| Compound | Case | Functional | Remark | Core-level Al 2p binding-energy shift (relative to the same atom without the defect) [eV] |
|---|---|---|---|---|
| a-Al2O3-coated a-InGaZn4O7 | Al atom (bonded to 4 O at 1.79 to 1.96 Å and 1 S at 2.29 Å; bonded to the added S; 2.2 Å into the amorphous Al2O3 from the interface) at an O vacancy with added S (charge 0; 0.1 Å into the amorphous Al2O3 from the interface) in a stack | r2SCAN ΔSCF on HSE06 geometries | atoms' shifts narrowly missed their lab check; one small model of the interface; includes a wider rearrangement of the stack; the frozen core made Al's shifts 12% off in test molecules | -0.35 |